Simulation summary

compound & space group & functional & result & measured \\
\hline
tetragonal Ga$_{2}$SrBr$_{6}$ & P4$_{2}$/m & HSE06 hybrid DFT & calculated E$_{g}$^dir 4.55 eV; calculated band gap including spin-orbit coupling 4.49 eV & - \\
tetragonal GaHg$_{2}$AgSe$_{4}$ & I$\bar{4}$2m & HSE06 hybrid DFT & calculated E$_{g}$^dir 0.59 eV & - \\
diamond-cubic germanium & - & HSE06 hybrid DFT & calculated E$_{g}$^dir 0.72 eV; calculated band gap including spin-orbit coupling 0.61 eV; calculated density 5.26 g/cm3; formation energy with respect to competing phases -2 meV/atom & density = 5.3 g/cm³ \\
ZnInGaO4 & R3m & HSE06+D3 & calculated E$_{g}$^dir 3.14 eV; calculated band gap including spin-orbit coupling 3.13 eV; calculated density 6.52 g/cm3; formation energy with respect to competing phases 24 meV/atom & ZnInGaO4 (R-3m): band gap = 3.5 eV (single crystal), density = 6.1 g/cm³ (single crystal, epitaxial film, X-ray reflectivity) \\